mBJ run on Pb3ZnTe4 (P-43m) finished: hole mass (harmonic mean over directions) = 0.500 m_e, median energy of the optical transitions = 3.912 eV
TASK run on rhombohedral CsBiSSe (#160) finished: hole mass (harmonic mean over directions) = 0.945 m_e
DFT (PBEsol) run on monoclinic Al8C2S7O (#8) finished: hole mass (harmonic mean over directions) = 1.032 m_e
TM run on IrSbSe (P21/c) finished: hole mass (harmonic mean over directions) = 0.332 m_e
hybrid DFT (HSE06) run on cubic SnHg3S4 (#215), (001) in-plane biaxial strain of +2% (remark: doubtful) finished: hole mass (harmonic mean over directions) = 1.054 m_e
DFT (r2SCAN) run on rhombohedral ZrTa3O6 (#148) finished: hole mass (harmonic mean over directions) = 2.586 m_e
HSE06+D3(BJ) run on C14H10In2Cl4O4 (P-1) (remark: doubtful) finished: hole mass (harmonic mean over directions) = 5.202 m_e
DFT (PBEsol) run on ScGeBiTe4, nanosheet, biaxially strained in plane by +3% finished: hole mass (harmonic mean over directions) = 0.533 m_e, energy relative to the unstrained cell = 11.76 meV/atom, mean in-plane stress, positive in tension = 2.814 N/m
DFT (LDA) run on trigonal CsGeO6Cl (#149) (remark: doubtful) finished: hole mass (harmonic mean over directions) = 4.614 m_e
WC run on LiInGeS4 (I-4) (remark: doubtful) finished: hole mass (harmonic mean over directions) = 1.002 m_e
DFT (r2SCAN) run on cubic Mg2Ta2O7 (#227) (remark: doubtful) finished: hole mass (harmonic mean over directions) = 1.639 m_e
MN15-L run on hexagonal LiAgC2 (#187), biaxially strained by +3% in the (0001) plane, cell otherwise fixed finished: hole mass (harmonic mean over directions) = 1.404 m_e
rev-vdW-DF2 run on Mo3WTe8 (Imm2), +1.5% biaxial strain in the (010) plane, other dimensions held finished: hole mass (harmonic mean over directions) = 1.359 m_e, energy relative to the unstrained cell = 5.212 meV/atom, mean in-plane stress, positive in tension = 2.219 GPa
r2SCAN+D3(BJ) run on triclinic CuS2C2O6H6 (#2) (remark: doubtful) finished: hole mass (harmonic mean over directions) = 3.880 m_e
TM run on monoclinic ZrPt2Se6 (#12), biaxially strained by +2.4% in the (001) plane, cell otherwise fixed finished: hole mass (harmonic mean over directions) = 0.578 m_e
hybrid DFT (HSE06) run on monoclinic RbZn2Br5 (#5), lattice fixed to that of RbZn2I5 (remark: doubtful) finished: hole mass (harmonic mean over directions) = 2.755 m_e
DFT (PBEsol) run on tetragonal LiAgBa2Te2F2 (#115) finished: hole mass (harmonic mean over directions) = 0.486 m_e, shear modulus (Hill average) = 22.57 GPa, Young's modulus (Hill average) = 57.94 GPa, elastic constant C11 = 86.24 GPa, elastic constant C12 = 24.80 GPa
mTASK run on Lu2SSe2 (Immm), +1% uniaxial strain along [001] finished: hole mass (harmonic mean over directions) = 0.441 m_e
DFT (r2SCAN) run on monoclinic K4InBrCl4 (#8) finished: hole mass (harmonic mean over directions) = 0.957 m_e
DFT (PBEsol) run on tetragonal ScSiGeTaO8 (#119), (001) in-plane biaxial strain of +1.6% finished: hole mass (harmonic mean over directions) = 2.520 m_e, energy relative to the unstrained cell = 5.875 meV/atom, mean in-plane stress, positive in tension = 5.607 GPa
MGGAC run on rhombohedral Ag4CuCl5 (#160) finished: hole mass (harmonic mean over directions) = 2.075 m_e
MGGAC run on moganite (silicon dioxide) (#15), uniaxially strained by -1.5% along [100] (remark: doubtful) finished: hole mass (harmonic mean over directions) = 3.167 m_e
DFT (PBEsol) run on rhombohedral NaAlAg2Cl6 (#146), external pressure of 6 GPa finished: hole mass (harmonic mean over directions) = 2.358 m_e, shear modulus (Hill average) = 14.97 GPa, Young's modulus (Hill average) = 41.47 GPa, elastic constant C11 = 98.13 GPa, elastic constant C12 = 67.58 GPa
TASK run on rhombohedral PbCd4Te5 (#160) (remark: doubtful) finished: hole mass (harmonic mean over directions) = 0.432 m_e